compound; symmetry; system; functional; remark; result
adsorbate-free GaN(101̄0); -; "band of the antisymmetric N-C stretch of CH3 bonded to N (mixed with the rock of CH3 bonded to N; the higher in wavenumber of 2 such; 2 modes per cell) at the reacting site after the step Hf(NMe2)4 → Hf(NMe2)3* + NMe2*, supercell cross-section 1.0 nm²"; r2SCAN+rVV10; the product may have lower forms; "mean length of the bonds involved in the stretch 1.468 Å; bond-parallel Cartesian force constant k_∥ between the two bonded atoms 18.4 eV/Å²; assigned motion's contribution to the vibrational band 62 %"
α-aluminium oxide; -; pair made of a Hf-on-Al substitution and the Al vacancy, minimum-energy configuration at every charge state; HSE; "the supercell may bias an open shell's anisotropy; not checked against measurements"; "minimum eigenvalue of the elastic dipole tensor P(q = -1), electron chemical potential at the VBM (positive for a defect that expands the host) 14.6 eV; intermediate principal double-force moment of the defect (elastic dipole, positive = expansive), charge -1, Fermi level at the top of the valence band 21.0 eV; largest eigenvalue of the defect force-dipole tensor at charge -1, with the Fermi level at the valence band edge (positive when the defect expands the lattice) 28.2 eV"
non-centrosymmetric orthorhombic Pca21 HfO₂ with S on 3.12% of the anion positions; -; homogeneous switching via polar/spacer layer exchange, stress-free Hf₃₂O₆₂S₂ cell; HSE06 on r2SCAN+rVV10 geometries; -; calculated energy band gap (at the transition state) 4.4 eV
gaseous InF3(thf); -; name: trifluoro(tetrahydrofuran)indium; binary-encounter-Bethe (BEB) theory on Hartree-Fock orbitals with an ωB97M-V threshold; this method missed its lab check; peak electron-impact total ionization cross section (TICS) 16.2 Å²
Ir(111) (clean); -; band of the Ir-H stretch of IrH bonded to 9 Ir (one mode per cell) at the reacting site after the step H2O → OH* + H* (H2O dissociates at a bond to H), supercell cross-section 1.0 nm²; GGA-PBEsol; the product may have lower forms; mean length of the bonds involved in the stretch 1.611 Å
diamond-cubic germanium; -; pair made of substitutional P and substitutional Sn, at the measured lattice, charge +1, atom: Ge with 1 P at 2.41 Å and 3 Ge at 2.45 to 2.47 Å, 2.4 Å from the defect; PBEsol ΔSCF on r2SCAN geometries; "such values missed their lab check; one k-point can split like atoms by about 0.3 eV"; Ge 2p BE shift vs. pristine crystal 0.54 eV
amorphous In-Ga-Zn-O (In:Ga:Zn = 3:2:1); -; "Ga atom (bonded to 4 O; to 5 O without the defect; 2.38 Å from the defect) at an O vacancy holding one H (charge +1; as H on metal; the missing O was bonded to 3 In and 1 Ga; nearest metals In at 2.1 Å, In at 2.3 Å, In at 2.3 Å, Ga at 2.4 Å and Ga at 3.7 Å)"; r²SCAN; "not checked against measurements; a learned potential made the glass; without the cell's charged background, about 0.2 eV higher per unit of positive charge; with the core hole its sign may differ"; "initial-state Ga 1s core-level binding energy shift relative to the Ga average in the defect-free film 0.05 eV; Ga 1s binding energy shift in the initial-state approximation, relative to the same atom without the defect 0.07 eV"
Ni₂Al₃ intermetallic; P3̄m1; vacancy-assisted Y migration, on the Ni sublattice, in a pair with one Ni vacancy; PBEsol on r2SCAN geometries; the same calculation in r2SCAN missed its lab check; activation energy of diffusion at a fixed vacancy concentration 1.63 eV
Ga on Si's site near the interface of SiO2 on the polar faces of GaN; -; 3.5 Å into the amorphous SiO2 from interface 1, the Ga face, (0001), of GaN against SiO2, at a site bonded to 4 O; TASK; "one site in one model; shallow levels aren't counted"; equilibrium defect charge state across the full band gap of GaN -1 e
hydroxyl-covered hexagonal La₂O₃(0001) bearing 10.0 OH groups per square nanometer; -; "surface O atom (bonded to 3 La, and to Si of the adsorbate; 0.1 Å below the adsorbate-free surface's top heavy atom) beside reacted SiMe3Cl (split into C3H9Si (on O) and Cl (on La)), 0.83 nm⁻² coverage"; r2SCAN on r2SCAN+rVV10 geometries; "one of several forms of this termination; the surface is metastable, as it has a lower form; other products may be lower"; Bader effective charge of oxygen in the ground state -1.56 e
the gas-phase silylation Ni(tmeda)Cl2 + SiHCl3 → Ni(SiCl3)(tmeda)Cl + HCl; -; tmeda: tetramethylethylenediamine; transition-state theory with Eckart tunneling on r2SCAN-D4//ωB97X-D3(BJ) (ωB97X-V for some structures); not checked against measurements; "log10 k at 100 °C (high-pressure limit, k in cm³ molecule⁻¹ s⁻¹) -29.8; log10 k at 200 °C (high-pressure limit, k in cm³ molecule⁻¹ s⁻¹) -26.8; log10 k at 300 °C (high-pressure limit, k in cm³ molecule⁻¹ s⁻¹) -24.8; log10 k at 400 °C (high-pressure limit, k in cm³ molecule⁻¹ s⁻¹) -23.4"
divanadium nitride; P3̄1m; Fe-on-N substitution, lowest of the nonequivalent sites, elemental-reference or zero-vacancy-energy bounds for the rich limits, equilibrium with other compounds disregarded; optB86b-vdW on r2SCAN geometries; not checked against measurements; "Fe impurity formation energy in the V-rich limit, referenced to bulk Fe 2.19 eV; Fe impurity formation energy in the N-rich limit, referenced to bulk Fe 5.47 eV"
β-Si3N4(10-10) with 4.5 NH2 and 4.5 NH per nm², after replacing 3.0 NH2 per nm² by Cl; -; 1.32 nm² cell; r2SCAN+rVV10; from a provisional projection; "average Si-N back-bond ICOHP before surface modification (bonds that stay intact, surface Si that receives 1 added Cl) -8.15 eV; mean ICOHP of remaining silicon–nitrogen back bonds after the modification at surface Si attached to 1 added Cl -8.19 eV"
wet-etch step in which H₃PO₄ cleaves the Si-O bond of Si(C₆H₅)(OH)₂-OSiH₃, a cluster representing a low-κ film or a silane monolayer, in aqueous solution; -; 3 additional explicit water molecules, 1 M etchant, associative mechanism; PBE0-D3(BJ)/SMD//B3LYP-D4; "this method missed its lab check; the change with temperature is unreliable"; "log10 of the per-bond transition state theory rate in s⁻¹ at 80 °C in 1 M etchant 1.3; log10 of the per-bond transition state theory rate in s⁻¹ at 160 °C in 1 M etchant 1.6"
AlHBr* → AlH* + Br* step on Al-terminated D0₂₃-ZrAl₃(110); -; -; optB88-vdW//rev-vdW-DF2; this method puts whole depositions too far uphill; energy change of the surface reaction, each species adsorbed on its own -0.05 eV
wurtzite aluminium nitride; -; pair made of a Ga-on-Al substitution and a Hf-on-Al substitution, charge -1, atom: Ga with 3 N at 2.02 to 2.07 Å, part of the defect; PBEsol ΔSCF on r2SCAN geometries; such values missed their lab check, which had only other elements; Ga 2p binding energy minus that of gallium substituting for aluminum in charge state 0 -1.34 eV